DFT results

Crystal, Space group, System, Functional, WF [eV]
tetragonal titanium nickel carbide (Ti₄NiC₂), I4/mmm, (114) surface plane, r²SCAN, 3.34